Within ωB97X-D3(BJ), the transition state of the gas-phase protolysis Si(CH3)3(N(CH3)2) + CH3C(O)OH → Si(CH3)3(OC(CH3)(O)) + HN(CH3)2 (reaction path with 2S+1 = 1) is found to have a H-N distance (forming bond) of 1.03 Å and a H-N Mayer bond order (forming bond) of 0.88.